{"compound": "substitutional N at the O site in amorphous In2O3", "system": "O site, host d(O–In) = 2.06, 2.13, 2.21, 2.44 Å, EF = E_CBM, μ = ½E(N2) and ½E(O2)", "method": "HISS", "remark": "a learned potential made the glass; not checked against measurements, and a related check on crystals missed; one site in one model", "formation energy (charge +1) [eV]": 5.50, "formation energy (charge -1) [eV]": 4.03}
{"compound": "MoBr adsorbed on Mo(111)", "method": "RPBE//rev-vdW-DF2", "remark": "the same calculation in rev-vdW-DF2 missed its lab check", "formation energy (against Mo(s), HBr(g) and H2(g)) [eV]": -1.91}
{"compound": "O vacancy defect near the interface of an amorphous Al2O3 film with a β-Ga2O3(-201) substrate", "system": "3.4 Å into the amorphous Al2O3 from interface 2, at a site bonded to 3 Al, Fermi level at the VBM of β-Ga2O3, against O2 molecules", "method": "r²SCAN", "remark": "one site in one model; a nearby site is lower; a lower state of another sort isn't counted; a lower structure may be missing; not checked against measurements", "formation energy (charge +2) [eV]": 0.35}
{"compound": "N-doped amorphous In-Ga-O (one N_O, In:Ga = 1:2)", "system": "mean over sites, EF = E_CBM, vs. ½N2 and ½O2", "method": "HSE06 (relaxed in HSE06)", "remark": "a learned potential made the glass; not checked against measurements, and a related check on crystals missed", "formation energy (charge +1) [eV]": 5.67, "formation energy (charge 0) [eV]": 4.71, "formation energy (charge -1) [eV]": 3.53}